At the DFT (r2SCAN) level, PtRh4Sc5 [P4/mmm, no. 123] shows a density of states at the Fermi energy including spin-orbit interaction of 0.41 per eV per atom and an atomisation energy per atom including spin-orbit effects of 5.73 eV per atom.

According to DFT (r2SCAN), TiTa3Mn8 [P3m1] has a density of states at the Fermi energy including spin-orbit interaction of 0.74 per eV per atom and an atomisation energy per atom including spin-orbit effects of 4.52 eV per atom.

At the DFT (r2SCAN) level, CaHfIr2Nb [I-4m2, no. 119] shows a density of states at the Fermi energy including spin-orbit interaction of 0.53 per eV per atom and an atomisation energy per atom including spin-orbit effects of 6.15 eV per atom.

At the DFT (r2SCAN) level, Au2BaGaMg [I-4m2, no. 119] shows a density of states at the Fermi energy including spin-orbit interaction of 0.46 per eV per atom.

At the DFT (r2SCAN) level, Au6Mg2Pd [C2/m, no. 12] shows a density of states at the Fermi energy including spin-orbit interaction of 0.30 per eV per atom.

At the DFT (r2SCAN) level, Ta2V4W5 [P-1] shows a density of states at the Fermi energy including spin-orbit interaction of 0.91 per eV per atom and an atomisation energy per atom including spin-orbit effects of 6.54 eV per atom.

According to r2SCAN+rVV10, Sr3Ca2YTe6 [C2/m] has a density of states at the Fermi energy including spin-orbit interaction of 0.23 per eV per atom.

At the DFT (r2SCAN) level, AuCoSe4 [P2/m, no. 10] shows a density of states at the Fermi energy including spin-orbit interaction of 0.06 per eV per atom.

At the DFT (r2SCAN) level, Al5AuPtSr [Imm2, no. 44] shows a density of states at the Fermi energy including spin-orbit interaction of 0.24 per eV per atom.

According to r2SCAN+rVV10, SnTe8Ti4 [F-43m, no. 216] has a density of states at the Fermi energy including spin-orbit interaction of 0.44 per eV per atom.

According to DFT (r2SCAN), AsPdYb [P-62m, no. 189] has a density of states at the Fermi energy including spin-orbit interaction of 2.30 per eV per atom.

At the r2SCAN+rVV10 level, AlCa2Ir [R3m, no. 160] shows a density of states at the Fermi energy including spin-orbit interaction of 0.58 per eV per atom and an atomisation energy per atom including spin-orbit effects of 4.22 eV per atom.

At the DFT (r2SCAN) level, In3IrMg3Pd2 [P-62m, no. 189] shows a density of states at the Fermi energy including spin-orbit interaction of 0.34 per eV per atom.

According to DFT (r2SCAN), La2NiRh3Sb4 [P-4m2, no. 115] has a density of states at the Fermi energy including spin-orbit interaction of 0.62 per eV per atom.

At the DFT (r2SCAN) level, RuSn2Ti6 [P-62m, no. 189] shows a density of states at the Fermi energy including spin-orbit interaction of 0.99 per eV per atom.

According to DFT (r2SCAN), MoPt2Ag [P4/mmm] has a density of states at the Fermi energy including spin-orbit interaction of 0.56 per eV per atom.

According to r2SCAN+rVV10, NiPu2RbSe4 [Cmcm, no. 63] has a density of states at the Fermi energy including spin-orbit interaction of 0.41 per eV per atom.

At the DFT (r2SCAN) level, Pt4Sr3Zn7 [C2/m, no. 12] shows a density of states at the Fermi energy including spin-orbit interaction of 0.42 per eV per atom.

At the DFT (r2SCAN) level, Ga4Np [Imma, no. 74] shows a density of states at the Fermi energy including spin-orbit interaction of 0.29 per eV per atom.

At the DFT (r2SCAN) level, NbTa [P21/m, no. 11] shows a density of states at the Fermi energy including spin-orbit interaction of 1.30 per eV per atom and an atomisation energy per atom including spin-orbit effects of 6.94 eV per atom.

At the DFT (r2SCAN) level, GeIrO6Pd [P-31c, no. 163] shows a density of states at the Fermi energy including spin-orbit interaction of 0.36 per eV per atom.

According to DFT (r2SCAN), La2MgIr4Sn3 [P-4m2] has a density of states at the Fermi energy including spin-orbit interaction of 0.59 per eV per atom.

According to DFT (r2SCAN), Cu2PtSe4 [Imma, no. 74] has a density of states at the Fermi energy including spin-orbit interaction of 0.49 per eV per atom.

According to DFT (r2SCAN), GaGePt6 [I-42m, no. 121] has a density of states at the Fermi energy including spin-orbit interaction of 0.58 per eV per atom.

At the DFT (r2SCAN) level, CaGaInIr [Cmc21, no. 36] shows a density of states at the Fermi energy including spin-orbit interaction of 0.50 per eV per atom.

According to DFT (r2SCAN), GdAuGe [P63mc] has a density of states at the Fermi energy including spin-orbit interaction of 0.13 per eV per atom.

At the DFT (r2SCAN) level, RhSnBi [F-43m] shows a density of states at the Fermi energy including spin-orbit interaction of 0.45 per eV per atom.

At the DFT (r2SCAN) level, Mn3Pt [I4/mmm, no. 139] shows a density of states at the Fermi energy including spin-orbit interaction of 0.39 per eV per atom and an atomisation energy per atom including spin-orbit effects of 4.18 eV per atom.

At the DFT (r2SCAN) level, AuNiSi2Y [I-4m2, no. 119] shows a density of states at the Fermi energy including spin-orbit interaction of 0.35 per eV per atom.

According to DFT (r2SCAN), Hf2Cu7 [C2/m] has a density of states at the Fermi energy including spin-orbit interaction of 0.54 per eV per atom and an atomisation energy per atom including spin-orbit effects of 4.54 eV per atom.

According to r2SCAN+rVV10, K3PaSe6Tl2 [C2/m, no. 12] has a density of states at the Fermi energy including spin-orbit interaction of 0.24 per eV per atom.

At the r2SCAN+rVV10 level, AuCa2Sb [P4/mmm, no. 123] shows a density of states at the Fermi energy including spin-orbit interaction of 0.28 per eV per atom.